{"compound": "FeCo2Au4", "space_group": "R-3m", "method": "PW91", "magnetic moment [μB per atom]": 0.91}
{"compound": "NaZn3B", "space_group": "P6/mmm", "system": "under 6 GPa pressure", "method": "PBE", "remark": "doubtful", "density of states within about 0.2 eV of the Fermi level [states/eV per atom]": 0.265}
{"compound": "Zn2SeTe", "space_group": "P3m1", "measured": "ZnSe0.5Te0.5 (alloy, F-43m): band gap 2.3 eV", "method": "SCAN", "theoretical smallest direct gap [eV]": 0.948}
{"compound": "SnGe2SiO8", "space_group": "Cmm2", "method": "rigid-ion Morse (force field)", "energy relative to the Cmmm order [meV/atom]": -1.081}
{"compound": "HfTi3S8", "space_group": "Cm", "method": "PBE+U", "theoretical band gap [eV]": 0.35}
{"compound": "SiGe", "space_group": "P63/mmc", "system": "ε_[11-20] = -2.4%, uniaxial", "method": "PBE0@PBE", "theoretical smallest direct gap [eV]": 1.944}
{"compound": "In2SeS", "system": "sheet, +1.2% biaxial strain in its plane", "method": "HSE06@PBE", "theoretical band gap [eV]": 2.33}
{"compound": "HfTaN2", "space_group": "P-6m2", "method": "LDA", "volume [Å³ per atom]": 10.7}